Computed values

r2SCAN+rVV10 run on amorphous SiO2 with 4.1 Si-CH3 per nm², etch step (*O)2Si(CH3)2 + HF(g) + NH3(g) → (*O)SiF(CH3)2 + *OH + NH3(g) (HF breaking the Si-O back bond, with NH3 as the proton's relay), at the Si that starts bonded to O at 1.64, O at 1.65, C at 1.84 and C at 1.85 Å, whose 1.64 Å bond breaks, 1.45 nm² cell (remark: not checked against measurements; a better way to the gas may need less; may include the release of crowding strain; one patch of a glass that a learned potential made; one site of one small amorphous model) finished: desorption energy of the gaseous product = 0.67 eV